First-principles data

1. polar orthorhombic hafnium(IV) oxide in Pca2<sub>1</sub>, #29, Y<sub>Hf</sub>–Y<sub>Hf</sub> complex, energetically preferred configuration in each charge state: DFT-HSE06 (remark: not checked against measurements) lowest principal value of the elastic dipole (positive if it expands the crystal) (charge 0) 18.1 eV, middle principal value of the elastic dipole (positive if it expands the crystal) (charge 0) 28.1 eV, highest principal value of the elastic dipole (positive if it expands the crystal) (charge 0) 30.9 eV
2. α-cristobalite SiO2(101) with 4.9 single silanols per nm², etch step (*NH)SiF2(CH3) + HCl(g) → *NH2 + SiClF2(CH3)(g) (HCl breaking the last Si-N back bond), 1.63 nm² cell: RPBE//r2SCAN+rVV10 (remark: r2SCAN+rVV10 missed its lab check on barriers; a higher saddle may lie on the way; the saddle covers only a later part of the step) activation barrier (from the adsorbed state) 0.51 eV, transition-state energy (relative to the separated reactants) 0.58 eV, overall barrier (largest rise from any state to a later one, desorption included) 0.58 eV
3. monoclinic zirconium(IV) oxide in P2<sub>1</sub>/c, #14, Ru<sub>Zr</sub> center, charge 0, spin 1, about C1 symmetry, nucleus: Ru with 6 O at 1.89 to 2.17 Å, part of the defect and with the most spin: DFT-HSE06 (remark: not checked against measurements) quadrupole coupling eQVzz/h of ¹⁰¹Ru 182 MHz, field-gradient asymmetry η 0.37
4. hexacoordinate site on the (01-12) face of GaF<sub>3</sub>, reaction Ga(C2H5)2* + F* + C2H6(g) → Ga(C2H5)3* + HF(g) at a top Ga atom (originally bonded to 6 F), 2.01 nm² surface cell: r2SCAN+rVV10 (remark: not checked against measurements; a state may be metastable) reaction energy of the ligand's uptake 1.25 eV
5. Ga<sub>2</sub>O<sub>3</sub> with an amorphous structure, O atom (bonded to 3 Ga; 3.68 Å from the defect) at an O vacancy with one H 3.0 Å away (charge -1; as H on metal; the missing O was bonded to 3 Ga; the metals nearest to the vacant site are Ga at 1.0 Å, Ga at 1.8 Å, Ga at 2.5 Å, Ga at 3.0 Å and Ga at 3.2 Å): DFT-r2SCAN (remark: such values missed their lab check; a learned potential made the glass; metals trap two of the electrons; includes a lasting rearrangement of the glass; the sign means little, as η is near 1) quadrupole coupling C_Q of ¹⁷O 4.29 MHz, field-gradient asymmetry η 0.98
6. CCC/CoSi<sub>2</sub>(110) with mixed Co/Si termination: rev-vdW-DF2 shortest bond from adsorbate C to surface Co 1.90 Å, shortest bond from adsorbate C to surface Si 1.91 Å, C-C bond length within the adsorbate 1.31 Å
7. CO on hydroxylated α-Al<sub>2</sub>O<sub>3</sub>(0001) (5.1 terminal OH, 5.1 bridging OH per nm²), molecular adsorption, coverage 0.73 nm⁻²: rev-vdW-DF2//r2SCAN+rVV10 (remark: not checked against measurements) adsorption energy (negative if bound) -0.25 eV
8. gaseous ZnMe(OSiH3), name: methyl(siloxo)zinc: G0W0@ωB97X-D3(BJ)//ωB97X-D3(BJ) (remark: not checked against measurements) binding energy of occupied level 2 (counted from the highest, with levels of like energy grouped) 11.3 eV, binding energy of occupied level 3 (counted from the highest, with levels of like energy grouped) 13.0 eV, binding energy of occupied level 4 (counted from the highest, with levels of like energy grouped) 13.8 eV, binding energy of occupied level 5 (counted from the highest, with levels of like energy grouped) 14.2 eV, binding energy of occupied level 6 (counted from the highest, with levels of like energy grouped) 16.7 eV, binding energy of occupied level 7 (counted from the highest, with levels of like energy grouped) 17.5 eV
9. a single Mg adatom on bare ZrN(100): transition-state theory on RPBE with r2SCAN+rVV10's prefactor (remark: the same calculation in r2SCAN+rVV10 missed its lab check on barriers; the program warned about an electronic state) rate per path of hopping in the easiest direction (25 °C) 2e+07 s⁻¹, rate per path of hopping in the easiest direction (100 °C) 2.7e+08 s⁻¹, rate per path of hopping in the easiest direction (250 °C) 5.2e+09 s⁻¹, rate per path of hopping in the easiest direction (400 °C) 2.7e+10 s⁻¹
10. interstitial H at the interface between SiO<sub>2</sub> and Si<sub>0.75</sub>Ge<sub>0.25</sub>(001) strained to the Si lattice, depth of 0.6 Å in amorphous SiO<sub>2</sub> from interface 1, 1 Si neighbor(s) in charge state +1, 1 Si neighbor(s) in charge state -1: DFT-r2SCAN (remark: one site in one model; includes a wider rearrangement of the stack; its rebonding leaves an atom further out short of a bond; the same calculation in HSE06 missed its lab check) transition level above valence band of Si0.75Ge0.25 (+1/0) 0.33 eV
11. the reaction CH3C(CH)(O)O* + O* → CH3C(C)(O)O* + OH* on Ir(100): harmonic transition-state theory on RPBE//rev-vdW-DF2 log10 of the forward rate constant in s⁻¹ (200 °C, per site at unit coverages) 5.5, log10 of the forward rate constant in s⁻¹ (300 °C, per site at unit coverages) 6.8, log10 of the forward rate constant in s⁻¹ (400 °C, per site at unit coverages) 7.8, log10 of the backward rate constant in s⁻¹ (300 °C, per site at unit coverages) 6.3
12. beta-trisilicon tetranitride in P6<sub>3</sub>/m, #176, V<sub>N</sub>–Hf<sub>Si</sub> complex, charge -2, spin 1/2, on the N site with 3 Si at a mean 1.74 Å, about Cs symmetry, nucleus: N with 3 Si at 1.72 to 1.74 Å, 3.6 Å from the atom with the most spin, mean of 2 alike: DFT-HSE06 isotropic ¹⁴N hyperfine coupling a 6.67 MHz, axial ¹⁴N hyperfine coupling b (A∥ = a + 2b) 1.23 MHz, quadrupole coupling eQVzz/h of ¹⁴N -2.34 MHz, field-gradient asymmetry η 0.13, net spin on the atom (in its Voronoi cell) 0.038 electrons, net s spin on the atom (in its PAW sphere) 0.002 electrons
13. cubic BN (F-43m) doped with Sn on 6.25% of the B sites (5.3×10²¹ cm⁻³), neutral dopants arranged periodically, fixed undoped r2SCAN cell, without spin-orbit interaction: DFT-r2SCAN (remark: the same calculation in HSE06 missed its lab check) optical effective mass of the electrons 0.589 m_e, unscreened plasma energy 3.53 eV
14. wurtzite aluminium nitride in P6<sub>3</sub>mc, #186, Zn<sub>Al</sub>–Ge<sub>Al</sub> complex, charge -1, spin 1/2, about C1 symmetry, nucleus: N with 3 Al at 1.87 to 1.89 Å and 1 Ge at 2.00 Å, 2.0 Å from the atom with the most spin: DFT-HSE06 (remark: this charge is never the stable one) principal ¹⁴N hyperfine value (smallest in size) 66.4 MHz, principal ¹⁴N hyperfine value (middle in size) 66.7 MHz, principal ¹⁴N hyperfine value (largest in size) 82.6 MHz, core-polarization part of the isotropic ¹⁴N hyperfine coupling -4.12 MHz
15. the reaction Ru(dmbd)(CO)3* → Ru(dmbd)(CO)2* + CO* on Al-terminated RuAl(100) precovered with 4.3 C2H5 per nm², 1.61 nm² cell, dmbd: 2,3-dimethylbutadiene: RPBE//rev-vdW-DF2 (remark: the saddle has no imaginary mode on a rigid slab; the reactant is unbound in this method, so this means little) activation barrier from the adsorbed reactant 3.13 eV
16. 4H-carborundum, Ti<sub>Si</sub>–Si<sub>C</sub> complex, 4H polytype, charge -1, spin 1/2, on the quasi-cubic site of C and the quasi-cubic site of Si, about Cs symmetry, nucleus: Ti with 4 C at 1.98 to 2.36 Å and 3 Si at 2.35 to 2.64 Å, part of the defect and with the most spin: PBEsol on HSE06 geometries (remark: transition-metal guests' couplings missed their lab check; much of the isotropic part may be the PAW potential's error; the orbital term is left out, and may be large) isotropic ⁴⁷Ti hyperfine coupling a 12.2 MHz
17. GaN(10-10) surface with every topmost Ga capped by one NH<sub>2</sub> and every topmost N by one H, adsorbed product of the step N-GaMe2* + NH3 → N-GaMe(NH2)* + CH4 (earlier: GaMe3 binds at N-H and loses Me as CH4), θ = 1.01 nm⁻²: r2SCAN on r2SCAN+rVV10 geometries (remark: the product may have lower forms) shift of the vacuum level by the adsorbate (relative to the adsorbate-free surface) -0.07 eV
18. the reaction SiH2I2* → SiH2I* + I* on Ni-terminated δ-Ni2Si(100) (axes b < a < c) precovered with 13.4 Si per nm², 1.05 nm² cell: rev-vdW-DF2 (remark: this method missed its lab check on clean surfaces' barriers; the surface itself rearranges; the saddle is mainly another motion than the bond's breaking) activation barrier from the adsorbed reactant 0.23 eV, reverse activation barrier from the separately adsorbed products 1.83 eV, energy of the transition state relative to the gas-phase reactant -0.40 eV
19. Pd2Si in P-62m, free-standing 0.96 nm diameter [2-1-10] nanowire, 33 atoms per repeat, as Pd22Si11: PBEsol + non-self-consistent spin-orbit coupling on rescaled r2SCAN geometries (remark: partly reconstructed from the ideal cut) density of states at the Fermi level 0.801 states/(eV atom)
20. bare Pt(111) slab, surface Pt atom (bonded to H and 9 Pt; 0.1 Å above the adsorbate-free surface's top heavy atom) beside the adsorbed product of the step NH2* → NH* + H* (earlier: NH2 is adsorbed alone), θ = 0.94 nm⁻²: r2SCAN+rVV10 (remark: the program warned about the relaxation's electronic state; the product may have lower forms) bond length Pt-H 1.54 Å, shortest bond length Pt-Pt 2.74 Å, longest bond length Pt-Pt 2.87 Å
21. substrate-free Hf<sub>0.5</sub>Zr<sub>0.5</sub>O<sub>2</sub> film 8 cation layers thick, cut parallel to the (110) plane of the monoclinic P21/c crystal, Hf/Zr alternating plane by plane, coverage of 1 added O (as peroxide) per 38 Å² on each face: LDA on r2SCAN+rVV10 geometries (remark: not checked against measurements) surface energy (mean of both faces, relative to the crystal and free O2 at 0 K) 1.55 J/m², energy relative to the bulk monoclinic (P21/c) phase and free O2 at 0 K 462.8 meV per cation, energy of the crystal that it was cut from relative to the bulk monoclinic (P21/c) phase 0.3 meV per cation, energy change from the bare film (per O added as a peroxide, taking up O2, negative if favorable) -0.208 eV, magnitude of the difference between its faces' vacuum levels 0.07 eV
22. trinickel aluminide in Pm-3m, #221, aluminum atoms randomly occupying nickel lattice sites, 16% of Ni sites or 12.0 defects per 100 total sites, initial magnetic moments parallel: DFT-PBEsol (remark: any ferromagnetism of this host is weak, and may not be real) rough share of the projected density of states at the Fermi level (on Al) 5 %, rough share of the projected density of states at the Fermi level (on Ni) 95 %
23. amorphous In-Ga mixed oxide with a molar In-to-Ga ratio of 1:5, Ga atom (bonded to 5 O; 3.69 Å from the defect) at interstitial H (charge -1; as H on metal; nearest metals Ga at 1.5 Å, Ga at 2.6 Å, Ga at 2.7 Å, In at 2.8 Å and Ga at 3.1 Å): LAK on r2SCAN geometries (remark: such values missed their lab check; a learned potential made the glass; usually not the lowest form at this charge; includes a lasting rearrangement of the glass) quadrupole coupling C_Q of ⁷¹Ga -23.5 MHz
24. bare cubic TaN(100), distorted, F atom (in CF2; bonded to C; one of 2 alike) of reacted CF3 (split into CF2 (on Ta) and F (on Ta)), coverage 0.65 per nm²: PBEsol ΔSCF on r2SCAN+rVV10 geometries (remark: its lab check passed, but had no case like this; the thin slab distorts; the surface is metastable, as it has a lower form; the slab is probably too thin, so it may be 0.4 eV off; other products may be lower) core-level F 1s binding energy (from the Fermi level, calibrated to one measured line) 685.42 eV
25. Rh(acac)(CO)2 adsorbed on Rh(211) precovered with 7.9 NH per nm², 1.78 nm² cell, acac: acetylacetonate: optB88-vdW//rev-vdW-DF2 (remark: the same calculation in rev-vdW-DF2 missed its lab check on clean surfaces) adsorption energy (negative if bound) -2.06 eV
26. gas-phase dissociative ionization e⁻ + Mo(CO)4(py) → Mo(CO)3(py)⁺ + CO + 2 e⁻, py: pyridine: r2SCAN-D4//ωB97X-D3(BJ) (remark: not checked against measurements) thermochemical threshold energy at 0 K 8.72 eV
27. Pb(C<sub>6</sub>H<sub>6</sub>O<sub>7</sub>)(H<sub>2</sub>O)<sub>5</sub>(aq) = Pb(C<sub>6</sub>H<sub>5</sub>O<sub>7</sub>)(H<sub>2</sub>O)<sub>2</sub>⁻ + 3 H<sub>2</sub>O + H⁺, ligand, in any protonation state: citrate: PBE0-D3(BJ)/SMD//B3LYP-D4 with 12 explicit outer waters (remark: the same calculation in ωB97M-V/SMD missed its lab check; the method's mean absolute error on like measurements is 2.2 log units) pKa at 25 °C 1.4
28. one C atom replacing Si in the vicinity of the SiO<sub>2</sub>/4H-SiC(11-20) interface, distance 0.9 Å from interface 1 into 4H-SiC: TASK (remark: one site in one model; the same calculation in HSE06 missed its lab check) transition level above valence band of 4H-SiC (0/-1) 2.62 eV
29. CuAu-type In<sub>0.5</sub>Ga<sub>0.5</sub>As, Te<sub>As</sub>–C<sub>As</sub> complex, In and Ga in alternate (001) planes (the real alloy is mostly random), charge 0, atom: Ga with 1 C at 2.00 Å, 2 As at 2.51 Å and 1 Te at 2.85 Å, 2.0 Å from the defect: DFT-r2SCAN Bader charge of Ga (ground state) 0.82 e, change in the Bader charge of Ga (from the perfect crystal) 0.14 e
30. amorphous-phase GeSe<sub>2</sub>, reaction Ge-Se + H2O → Ge-OH + H-Se of one molecule with one Ge-Se bond, min. found across such bonds: rev-vdW-DF2 on r2SCAN+rVV10 geometries (remark: barely checked against measurements; a learned potential made the glass; probably about 0.2 eV too low, to judge by coupled cluster on molecules) transition-state energy (relative to the free gas and the empty glass) 0.20 eV
31. titanium disilicide in Cmcm, #63, freestanding 1.07 nm thick membrane with (001) surface orientation, made, 6-monolayer film, J ∥ [100], 300 K: DFT-r2SCAN (remark: not checked against measurements) ballistic conductance per width 5.42 G₀/nm, ballistic conductance per cross-sectional area 0.392 ×10¹⁵ S/m², ratio to the bulk's ballistic conductance per area 1.08, ratio to the bulk's conductivity (at the same constant relaxation time) 1.03
32. otherwise unpassivated GaSb(110) surface, reaction H2(g) + Cl* → H* + HCl(g) (exchange with a surface group; the molecule's H atom bonds to the surface group's Cl atom, and the rest of the molecule stays on the surface) at a surface Ga atom, H on an adjacent Sb, 1.58 nm² surface cell: HSE06-D3(BJ)//r2SCAN+rVV10 (remark: not checked against measurements) adsorption energy before reaction (negative if bound) -0.13 eV, reaction energy (from the separated reactants to the separated products) 1.15 eV, reaction energy (from the separated reactants to the adsorbed products, before desorption) 0.58 eV, desorption energy of the gaseous product 0.57 eV